Calculated properties

When N on O's site next to a vacancy of O in monoclinic HfO2 [P21/c] (charge 0, spin 1/2, on the O site with 4 Hf at a mean 2.20 Å and the O site with 3 Hf at a mean 2.08 Å, about C1 symmetry, nucleus: Hf with 6 O at 2.03 to 2.23 Å, with the most spin) is calculated with DD-PBE0 on HSE06 geometries (remark: hardly checked against measurements for such a metal; the orbital term is left out, and may be large; the isotropic part lacks core polarization), the Hf-177 isotropic HFCC is 177 MHz and the ¹⁷⁷Hf anisotropic hyperfine parameter b (A∥ = a + 2b) is 13.7 MHz.